Computed values

Compound	Case	Method	Remark	IR intensity per cell with the field normal to the surface [km/mol]
hydroxylated m-HfO2(-111) with 2.3 terminal and 2.3 bridging OH groups per nm²	band of the skeletal bend at W bonded to five F and two O (mixed with the Hf-F stretch of F bonded to Hf and W; skeletal bend at Hf bonded to F and six O; the 2nd highest in wavenumber of 3 such; 3 modes per cell) at the reacting site after the step O-H* + WF6 → O-WF5* + HF, computational cell 1.3 nm² in area	r2SCAN+rVV10	not checked against measurements; the product may have lower forms; less sure, as it couples to atoms that were held	6.4